Q: What does OFR2 give for Sc2CoAl8 (space group P4/mmm)?
A: The theoretical energy gap is 0.00 eV.

Q: What does DFT-LDA give for Na2MgCl4 (space group Cmmm)?
A: The theoretical energy gap is 5.42 eV.

Task: estimate the r2SCAN meta-GGA result for PbSn4SeTe4 (space group Cm).
Answer: theoretical energy gap 0.35 eV

Q: What does HSE03 give for MnBeGeSiAs4 (space group I-4)?
A: The theoretical energy gap is 0.53 eV.